Computed values

| formula | symmetry | system | theory | result |
|---|---|---|---|---|
| SrCaTe4 | P4/nbm | (100) surface, 10.3 Å film | N12 | electron affinity 3.53 eV |
| Y3AsS2 | P-3m1 | - | HSE12 | calculated band gap 0.00 eV |